First-principles data

C2H2N2S [Pnma, No. 62] (under 4 GPa) was studied in HLE16, where its theoretical band gap equals 2.21 eV.

Ba2CaS3 [P-3m1, No. 164] was studied in r2SCAN+D3(BJ), where its theoretical smallest direct gap equals 2.789 eV.

HoCo3B2 [P6/mmm, No. 191] was studied in LDA+U, where its largest spin moment on one atom equals 3.942 μB. Measurements on HoCo3B2 (phase not stated) find an ordered moment of 5.08 μB (for Ho, 4.5 K, neutron diffraction).

ThCr2Si2-type BaPd2As2 (under 3 GPa) was studied in HSE06 hybrid DFT, where its density of states within about 0.2 eV of the Fermi level equals 0.345 states/eV per atom.